{"formula": "monoclinic PbCaBa2Te4", "sg": "P2/m", "xc": "r2SCAN", "remark": "without LO-TO splitting", "highest Γ-point phonon frequency [1/cm]": 163}